Calculated properties

Task: estimate the B2GP-PLYP-D3(BJ)//ωB97X-D3(BJ) result for the gas-phase dissociative electron attachment e⁻ + tBuSH → CH3C(CH2)(CH3)SH + H⁻ (parent molecule: tert-butanethiol) (remark: not checked against measurements).
Answer: thermochemical threshold Eth(0 K) 3.67 eV

Task: estimate the r2SCAN+rVV10 result for a C atom (in C8H22HfN3; bonded to 2 H, N and C; one of 4 alike) of the adsorbed product of the step O-Hf(NEt2)3* + NH3 → O-Hf(NH2)(NEt2)2* + HNEt2 (earlier: Hf(NEt2)4 binds at O-H and loses NEt2 as HNEt2) on α-cristobalite SiO2(101) surface with 4.9 single silanol groups per nm² (coverage 0.61 per nm²) (remark: the product may have lower forms).
Answer: shortest C–H bond length 1.09 Å, longest C–H bond length 1.10 Å, bond distance R(C–N) 1.45 Å, C-C bond distance 1.53 Å and vertical position with respect to the top non-H surface atom prior to adsorption 4.0 Å

Task: estimate the RPBE//rev-vdW-DF2 result for TiCpCl3 adsorbed on Si-terminated C54-TiSi2(111) (remark: the same calculation in rev-vdW-DF2 missed its lab check).
Answer: energy of adsorption (negative = exothermic) 0.36 eV and reaction energy to form it from solid titanium and gaseous CH4, HCl and H2 2.46 eV

Task: estimate the r2SCAN on HSE06 geometries result for an Al vacancy in AlN (charge 0, spin 3/2, about C3v symmetry, nucleus: Al with 4 N at 1.86 to 1.91 Å, 3.13 Å from the atom with the most spin, mean of 3 alike) (remark: the isotropic part lacks core polarization).
Answer: isotropic ²⁷Al HFCC -6.95 MHz and ²⁷Al anisotropic hyperfine constant b (A∥ = a + 2b) 0.29 MHz

Q: What does DD-r2SCAN give for Ag on Si's site in beta-Si3N4 (P63/m) (in its lowest form at each charge) (remark: not checked against measurements)?
A: The E(2-/3-) - E_VBM is 3.78 eV, the shift per unit pressure of the (-2/-3) defect level measured from the valence band edge, ET − EV is 13 meV/GPa and the pressure derivative of the (-2/-3) level depth below the conduction-band minimum is 1 meV/GPa.

Q: What does HSE06 on r2SCAN geometries give for an O atom (bonded to 1 In and 2 Ga; 2.61 Å from the defect) at an O vacancy holding one H (charge -1; as H on metal; the missing O was bonded to 2 In and 2 Zn; nearest metals Zn at 1.7 Å, Zn at 1.9 Å, In at 2.7 Å, In at 2.7 Å and Ga at 3.2 Å) in non-crystalline InGaZnO4 formed by cooling at 270 kelvin per picosecond (remark: such values missed their lab check; a learned potential made the glass; metals trap two of the electrons, and in HSE06 such forms are almost never as stable as charge +1; includes a lasting rearrangement of the glass)?
A: The C_Q(¹⁷O) is 4.96 MHz.

Task: estimate the harmonic transition-state theory on RPBE//rev-vdW-DF2 result for the reaction Ru(acac)* + O* → Ru(CH3C(O)CHC(CH2)O)* + OH* on Ru(10-11) (acac: acetylacetonate) (remark: close to its periodic image, so may depend on the cell's size; the barrier may be too low, as DFT didn't follow the whole path).
Answer: log10 of the forward reaction rate per site in s⁻¹ at unit coverages and 200 °C 1.6, log10 of the forward reaction rate per site in s⁻¹ at unit coverages and 300 °C 3.5 and log10 of the forward reaction rate per site in s⁻¹ at unit coverages and 400 °C 4.9

Task: estimate the ωB97M-V//PBE0-D3(BJ) result for the gas-phase reaction Ti(MeCp)(OH)3 → Ti(MeCp)(OH)2 + OH (remark: not checked against measurements).
Answer: BDE at 298 K 379.3 kJ mol⁻¹, G(products) − G(reactants) at 298 K and 1 bar 333 kJ mol⁻¹, G(products) − G(reactants) at 500 K and 1 bar 301 kJ mol⁻¹ and G(products) − G(reactants) at 700 K and 1 bar 270 kJ mol⁻¹

Q: What does r2SCAN + T-matrix and Boltzmann transport give for substitutional Al on the Si site in 4H-CSi (4H polytype, hexagonal (h) Si site, charge -1, no free-carrier scattering, 1e20 defects/cm³, averaged over directions) (remark: this method missed its lab check on dopants that give free carriers; the defect's scattering is probably a little low)?
A: The phonon thermal conductivity at 300 K with defect-induced force-constant changes but no mass difference is 381 W/(m K).

Q: What does HSE give for Ir on Al's site in alpha-Al2O3 (R-3c) (remark: this charge state isn't settled)?
A: The minimum Ir–O interatomic distance in charge state 0 is 2.02 Å, the magnitude of the Ir displacement from its lattice site for defect charge 0 is 0.08 Å, the minimum Ir–O interatomic distance in charge state -1 is 2.03 Å, the magnitude of the Ir displacement from its lattice site for defect charge -1 is 0.04 Å, the minimum Ir–O interatomic distance in charge state -4 is 1.94 Å and the magnitude of the Ir displacement from its lattice site for defect charge -4 is 0.99 Å.

Task: estimate the r2SCAN-D4//ωB97X-D3(BJ) result for the gas-phase ion-pair formation e⁻ + ZrCp(OH) → Zr(OH)⁺ + Cp⁻ + e⁻ (remark: not checked against measurements).
Answer: thermochemical threshold Eth(0 K) 8.94 eV

Q: What does r2SCAN+rVV10 give for the band of the twist of CH2 bonded to C and N (mixed with the wag of CH2 bonded to C and N; 4 modes per cell) at the reacting site after the step Hf(NEtMe)4 → Hf(NEtMe)3* + NEtMe* on Si(100)-p(2×2) (clean, buckled dimers) (1.2 nm² cell) (remark: not checked against measurements; this method's intensities are noisy on Si and Ge, and weak ones by twofold or more; the product may have lower forms)?
A: The infrared intensity per cell for polarization perpendicular to the surface is 1.2 km/mol.

Q: What does r2SCAN on r2SCAN+rVV10 geometries give for the reaction Si-N + HF → Si-F + H-N of one molecule with one Si-N bond in amorphous silicon nitride with excess silicon and 13 at.% incorporated H (SiN:H, simulated as Si52N56H16) (mean over 3 typical bonds) (remark: barely checked against measurements; the glass is a bond-switching model; probably about 0.2 eV too low, to judge by coupled cluster on molecules; many such bonds gave no path; at some sites the attacked bond doesn't fully break; at some sites a higher saddle may lie on the way)?
A: The energy of the activated complex relative to the free gas and the bare glass is 1.04 eV and the ETS − E(lowest state of the molecule beside the bond) is 1.29 eV.

Task: estimate the CCSD(T)//ωB97X-D3(BJ) result for the HfF2⁺ + OH⁻ channel in the electron-impact ion-pair dissociation of gas-phase HfF2(OH) (remark: not checked against measurements).
Answer: thermochemical threshold Eth(0 K) 11.49 eV

Task: estimate the r²SCAN result for dissolved Ni in RuAl (Pm-3m) (rich limits set by the pure elements or spontaneous vacancies, ignoring other compounds) (remark: this method missed its lab check; this route is in doubt).
Answer: Ru-rich equilibrium activation enthalpy of diffusion via V_Al, with its most stable site as the zero of energy 6.42 eV and activation energy for Al-vacancy-mediated diffusion at equilibrium under Al-rich conditions, referenced to the most stable site 10.69 eV

Q: What does HSE06-D3(BJ)//r2SCAN+rVV10 give for the reaction Hf(CF3COO)4* + 4 H* (on O) → Hf vacancy holding 4 H + Hf(CF3COO)4(g) at a top Hf atom (originally bonded to 5 O) on a-HfO2 surface, no adsorbates (1.19 nm² cell) (remark: not checked against measurements; a state may be metastable; crowded by its periodic images; one patch of a glass that a learned potential made)?
A: The ΔE_des of the etch product is 4.30 eV.